Computed values

| formula | symmetry | system | theory | remark | result |
|---|---|---|---|---|---|
| tetragonal Ba2ScO3F | I4mm | nitrogen at the oxygen position, Wyckoff site 2a, x = 0, y = 0, z = 0.48 | r2SCAN with HSE06 band edges | - | (+/0) level relative to the valence band maximum 1.26 eV; (+/0) level's depth below the conduction band minimum 3.78 eV; (0/−) level relative to the valence band maximum 2.33 eV; (0/−) level's depth below the conduction band minimum 2.71 eV |
| cubic AlP | - | magnesium at the aluminum position | r2SCAN with HSE06 band edges | further charges may be stable | (0/−) level relative to the valence band maximum 0.50 eV; (0/−) level's depth below the conduction band minimum 1.79 eV |
| orthorhombic CH10AlFN2O6P2 | Cmcm | magnesium at the aluminum position | DD-RSH-CAM | further charges may be stable | (0/−) level relative to the valence band maximum 2.80 eV; (0/−) level's depth below the conduction band minimum 7.31 eV |
| m-HfO2 | - | silicon–oxygen defect pair (Si(Hf)–O(i)) | r²SCAN | - | (+/0) level relative to the valence band maximum 0.52 eV; (0/2−) level relative to the valence band maximum 1.60 eV |
| rhombohedral Sb2Te3 | R-3m | arsenic at the tellurium position, Wyck. 6c, x/a = 0, y/b = 0, z/c = 0.21 | HSE | - | (0/−) level relative to the valence band maximum 0.00 eV; (0/−) level's depth below the conduction band minimum 0.45 eV |
| β-AgVO3 | Cm | vanadium interstitial | HSE | - | (5+/3+) level relative to the valence band maximum 0.34 eV; (5+/3+) level's depth below the conduction band minimum 2.51 eV; (3+/2+) level relative to the valence band maximum 0.89 eV; (3+/2+) level's depth below the conduction band minimum 1.96 eV; (2+/+) level relative to the valence band maximum 1.00 eV; (2+/+) level's depth below the conduction band minimum 1.85 eV |
| α-Bi2O3 | P21/c | Zr on Bi's site, site 4e at 0.46 0.54 0.72 | HSE | further charges may be stable | (+/−) level relative to the valence band maximum 2.78 eV; (+/−) level's depth below the conduction band minimum 0.59 eV |
| fluorite CaF2 | - | sodium–vacancy defect pair (Na(Ca)–Va(Ca)) | PBE0 | the host may rearrange around Na_Ca–v_Ca(-1) | (−/2−) level relative to the valence band maximum 2.92 eV |
| orthorhombic Sb2O3 | Pccn | nitrogen at the oxygen position, 8e Wyckoff site, (x, y, z) = (0.15, 0.06, 0.86) | r2SCAN with HSE06 band edges | - | (+/0) level relative to the valence band maximum 0.58 eV; (+/0) level's depth below the conduction band minimum 2.62 eV; (0/−) level relative to the valence band maximum 0.70 eV; (0/−) level's depth below the conduction band minimum 2.49 eV |
| Mg3HgTe4 | P-43m | Te vacancy | DD-RSH-CAM | further charges may be stable | (2+/0) level relative to the valence band maximum 1.43 eV; (2+/0) level's depth below the conduction band minimum 1.08 eV |
| C40 WSi2 | - | boron at the silicon position | r2SCAN with HSE06 band edges | - | (0/−) level relative to the valence band maximum 0.00 eV; (0/−) level's depth below the conduction band minimum 0.44 eV |
| spinel ZnSc2S4 | - | lithium at the zinc position | r2SCAN with HSE06 band edges | - | (0/−) level relative to the valence band maximum 0.05 eV; (0/−) level's depth below the conduction band minimum 1.52 eV |
| cubic Cd8Te7Se | F-43m | vacant selenium site | r2SCAN+rVV10 with HSE06 band edges | further charges may be stable | (2+/0) level relative to the valence band maximum 0.83 eV; (2+/0) level's depth below the conduction band minimum 0.56 eV |
| wurtzite ZnO | P63mc | Mg on Zn's site next to N on O's site | r²SCAN | - | (0/−) level relative to the valence band maximum 0.72 eV |
| triclinic Lu4Hf3O12 | P-1 | zirconium at the lutetium position, on the 2i (0.39, 0.7, 0.87) site | r2SCAN with HSE06 band edges | further charges may be stable | (+/−) level relative to the valence band maximum 5.24 eV; (+/−) level's depth below the conduction band minimum 0.96 eV; (−/3−) level relative to the valence band maximum 5.55 eV; (−/3−) level's depth below the conduction band minimum 0.65 eV |
| inverse spinel Mg2SnO4 | Imma | aluminum at the magnesium position, Wyck. 4c, x/a = 0.25, y/b = 0.25, z/c = 0.25 | HSE | - | (+/0) level relative to the valence band maximum 4.41 eV; (+/0) level's depth below the conduction band minimum 0.07 eV |